{"compound": "monoclinic ZrO2", "space_group": "P21/c", "system": "F on O's site next to F on O's site, charge +1, spin 1/2, on the O site with 3 Zr at a mean 2.09 Å and the O site with 3 Zr at a mean 2.09 Å, about C1 symmetry, nucleus: Zr with 5 O at 2.11 to 2.20 Å and 2 F at 2.21 Å, with the most spin", "method": "DFT-HSE06", "remark": "hardly checked against measurements for such a metal; the orbital term is left out, and may be large; the isotropic part lacks core polarization", "axial hyperfine parameter b of ⁹¹Zr (defined by A∥ = a + 2b) [MHz]": -14.5}